compound	theory	result
CeO₂(111) with a MoP(0001) overlayer	r2SCAN+rVV10	shortest distance across 2.00 Å; interface dipole -0.317 eV
SrSe(100) covered by As₂Te₃(201)	r2SCAN+rVV10 with HSE06 band edges	valence offset (film less substrate) 0.164 eV; conduction offset (film less substrate) -2.11 eV